Calculated properties

LaCuGa11 in C2/m | r2SCAN | number of electrons in occupied 4s states per Ga atom 1.1 | Ga 4s-band center vs. EF (occupied states) -5.83 eV | number of electrons in occupied 4p states per Ga atom 1.9 | Ga 4p-band center vs. EF (occupied states) -4.24 eV
orthorhombic Gd4 O4 Se3 in Amm2 | r2SCAN | number of electrons in occupied 5d states per Gd atom 1.3 | mean energy of the filled gadolinium 5d states measured from the valence band edge -3.63 eV | number of electrons in occupied 4f states per Gd atom 7.1 | mean energy of the filled gadolinium 4f states measured from the valence band edge -4.15 eV | number of electrons in occupied 2p states per O atom 4.8 | mean energy of the filled oxygen 2p states measured from the valence band edge -3.50 eV
Zr6AgTe2 in P-62m | r2SCAN | number of electrons in occupied 5p states per Te atom 4.2 | Te 5p-band center vs. EF (occupied states) -5.13 eV
Ca2PdCuSb2 in P-6m2 | r2SCAN | number of electrons in occupied 5p states per Sb atom 4.4 | Sb 5p-band center vs. EF (occupied states) -2.40 eV
YbCu2Ge2 in I4/mmm | r2SCAN | number of electrons in occupied 4s states per Ge atom 1.3 | Ge 4s-band center vs. EF (occupied states) -9.17 eV | number of electrons in occupied 4p states per Ge atom 3.2 | Ge 4p-band center vs. EF (occupied states) -3.36 eV
monoclinic O10 P3 Pb2 in Cm | r2SCAN | number of electrons in occupied 2p states per O atom 5.0 | O 2p-band center vs. EF (occupied states) -3.12 eV
triclinic Zn3Sb2(NH3)12S8·2NH3 in P-1 | r2SCAN+rVV10 | number of electrons in occupied 2p states per N atom 4.4 | mean energy of the filled nitrogen 2p states measured from the valence band edge -5.49 eV | number of electrons in occupied 1s states per H atom 0.5 | mean energy of the filled hydrogen 1s states measured from the valence band edge -6.85 eV | number of electrons in occupied 3p states per S atom 4.8 | mean energy of the filled sulfur 3p states measured from the valence band edge -1.16 eV
tetragonal ordered Mg0.75Zn0.25Ag3 in P4/mmm | r2SCAN | number of electrons in occupied 4d states per Ag atom 9.9 | Ag 4d-band center vs. EF (occupied states) -5.09 eV | number of electrons in occupied 3d states per Zn atom 10 | Zn 3d-band center vs. EF (occupied states) -7.71 eV